{"formula": "At2Br", "sg": "C2, monoclinic", "case": "two-dimensional crystal, 2 layers", "xc": "HSE06+D3(BJ)", "calculated band gap [eV]": 1.66}
{"formula": "PtAg2Cu3", "sg": "Pmmm", "case": "(110) surface, 6.6 Å film", "xc": "HSE06", "calculated band gap [eV]": 0.00}
{"formula": "Cs4RuO4", "case": "(010) film, about 13 Å thick (on the ordered crystal's own axes)", "xc": "HISS", "calculated band gap [eV]": 2.14}
{"formula": "Rb4Mg4Bi3As (rubidium magnesium bismuth arsenide)", "sg": "I4mm, tetragonal", "xc": "HSE06", "calculated band gap [eV]": 0.98}
{"formula": "MgCd3S2Se2", "sg": "R3m, rhombohedral", "case": "(11-20) slab, 10.5 Å film", "xc": "HSE03", "calculated band gap [eV]": 2.32}
{"formula": "Tl2AlF5 (thallium aluminum fluoride)", "sg": "I4mm, tetragonal", "xc": "optB86b-vdW", "calculated band gap [eV]": 4.43}
{"formula": "intermetallic TiPtGa", "sg": "P6_3/mmc, hexagonal", "case": "(11-20) slab, 8.7 Å film", "xc": "HSEsol", "calculated band gap [eV]": 0.00}
{"formula": "intermetallic CaAg3Ga3", "sg": "P2_1/m, monoclinic", "case": "(010) slab, 10.9 Å film", "xc": "HSE06", "calculated band gap [eV]": 0.00}
{"formula": "intermetallic Ni5Cu4", "sg": "I4/mmm, tetragonal", "xc": "HSE06", "calculated band gap [eV]": 0.00}
{"formula": "intermetallic FeIrGa", "sg": "P-62m, hexagonal", "xc": "PBEsol+SOC", "calculated band gap [eV]": 0.00}
{"formula": "Si4CGe3", "sg": "P3m1, trigonal", "xc": "HSE06", "calculated band gap [eV]": 0.00}
{"formula": "GeSi2N4", "sg": "P2_1/m, monoclinic", "xc": "HSE06", "calculated band gap [eV]": 5.27}
{"formula": "Cs2CuAuCl6 (cesium copper gold chloride)", "sg": "I4/mmm, tetragonal", "case": "(100) slab, 3.6 Å film", "xc": "HSE06", "calculated band gap [eV]": 1.86}
{"formula": "MgHgO2 (magnesium mercury oxide)", "sg": "C2/c, monoclinic", "case": "(001) slab, 10.7 Å film", "xc": "HSE06", "calculated band gap [eV]": 3.68}
{"formula": "La8Al2Ge (lanthanum aluminum germanide)", "sg": "C2/m, monoclinic", "case": "(001) slab, 13.4 Å film", "xc": "HSE06", "calculated band gap [eV]": 0.00}
{"formula": "TiWNi2Si2 (titanium tungsten nickel silicide)", "sg": "P2_1/m, monoclinic", "case": "(010) slab, 9.0 Å film", "xc": "HISS", "calculated band gap [eV]": 0.00}